First-principles data

[PBEsol] InAuBaAs2 (space group P3m1) (remark: doubtful): second-order elastic constant C44 = 6.68 GPa, νH = 0.354, vL (polycrystal) = 3.204 km s⁻¹, vt (polycrystal) = 1.522 km s⁻¹, Debye temperature derived from elastic moduli = 169.8 K
[PBE] Al2YLaO6 (space group R32), -2.4% uniaxial strain along [0001]: theoretical Eg^dir = 4.465 eV
[PBE] GaAl3N4 (space group P3m1): harmonic average of the effective mass of holes over crystal directions = 0.776 m₀
[PBE] C15 Co2Nb: ΔEf = -0.16 eV per atom; vs experiment: formation enthalpy = -13.7 kcal/mol (298 K)